Simulation summary

Cs₃LaPu₂S₆ in C2/m by r2SCAN+rVV10 -> effective electron mass in the a direction 7.9 m₀, conduction-band effective mass along b 8.8 m₀
MoO2ICl in Cc by r2SCAN+rVV10 -> conduction-band effective mass along c 0.26 m₀, electron effective mass perpendicular to the bc plane 2.1 m₀, conduction-band effective mass along b 12 m₀
CsLaMo2O8 in P-3m1 by r²SCAN -> m_e* (∥ ab) 1.4 m₀, conduction-band effective mass along c 5.9 m₀
Rb₃UI₂Cl₆ in C2/m by r2SCAN+U -> effective electron mass in the a direction 28 m₀
CuAsF₅ in C2/c by r2SCAN+rVV10 -> conduction-band effective mass 13° off the bc-plane normal 11 m₀, electron effective mass at 13° from the c axis 24 m₀
ScNbNi2Sn2 in Pmn21 by r²SCAN -> conduction-band effective mass along c 0.53 m₀, effective electron mass in the a direction 0.86 m₀, conduction-band effective mass along b 1.4 m₀
Li₂SnP₂O₇ in P1̄ by r²SCAN -> electron m* at 12° relative to [11̄0] 0.77 m₀, electron m* at 10° relative to [101̄] 0.93 m₀, electron m* at 7° relative to [111] 1.6 m₀
AgCu₄(AsO₄)₃ in C2/c by r²SCAN -> conduction-band effective mass 7° off the bc-plane normal 5.2 m₀
K₃Sr₂NpO₆ in C2/m by r²SCAN -> effective electron mass in the a direction 7.5 m₀, conduction-band effective mass along b 17 m₀
ZnMnSnF6 in P-31c by r2SCAN+U -> m_e* (∥ ab) 0.63 m₀, conduction-band effective mass along c 0.56 m₀
Mn2BrCl3 in C2/m by r2SCAN+U+rVV10 -> conduction-band effective mass along b 1.2 m₀, conduction-band effective mass along c 1.4 m₀
K₃Ho₂ScTe₆ in C2/m by r2SCAN+rVV10 -> conduction-band effective mass along b 0.49 m₀, electron effective mass at 2° from the a axis 0.50 m₀, electron effective mass at 2° from c* 0.97 m₀
Ag₄Mn₃O₈ in R32 by r2SCAN+U -> m_e* (∥ ab) 1.1 m₀, conduction-band effective mass along c 0.99 m₀
NiIr₂F₈ in C2/m by r2SCAN+U -> conduction-band effective mass along c 2.5 m₀, electron effective mass perpendicular to the bc plane 9.2 m₀
C9H13N5O3 in P-1 by r2SCAN+rVV10 -> electron effective mass at 9° from the a axis 4.3 m₀, effective electron mass at 6° to the b* axis 16 m₀, electron effective mass at 8° from c* 24 m₀
La₆PtCl₁₁ in C2/m by r2SCAN+rVV10 -> electron effective mass at 4° from the c axis 0.98 m₀, conduction-band effective mass 4° off the bc-plane normal 6.2 m₀, conduction-band effective mass along b 8.1 m₀
Mg(NH₃)₂I₂ in C2/m by r2SCAN+rVV10 -> conduction-band effective mass along b 0.31 m₀, electron effective mass at 9° from c* 0.32 m₀, electron effective mass at 9° from the a axis 0.33 m₀
K2ZrI6 in R-3 by r2SCAN+rVV10 -> m_e* (∥ ab) 2.0 m₀, conduction-band effective mass along c 1.8 m₀
NaNpN₂ in C2/m by r²SCAN -> conduction-band effective mass along b 2.8 m₀, electron effective mass at 2° from the a axis 5.5 m₀, electron effective mass at 2° from c* 38 m₀
magnesium carbonate in Pnma by r²SCAN -> effective electron mass in the a direction 1.5 m₀, conduction-band effective mass along c 1.7 m₀, conduction-band effective mass along b 4.6 m₀
Tl₂PtU₃O₁₂ in R3̄m by r²SCAN -> m_e* (∥ ab) 15 m₀, conduction-band effective mass along c 37 m₀
Rb3Rh2Br9 in P63/mmc by r2SCAN+rVV10 -> m_e* (∥ ab) 1.4 m₀, conduction-band effective mass along c 1.1 m₀
TlSb(AsO4)2 in P-3 by r²SCAN -> m_e* (∥ ab) 0.66 m₀, conduction-band effective mass along c 2.3 m₀
MgTaF₆ in C2/m by r²SCAN -> conduction-band effective mass along b 11 m₀, conduction-band effective mass 8° off the bc-plane normal 22 m₀, electron effective mass at 8° from the c axis 32 m₀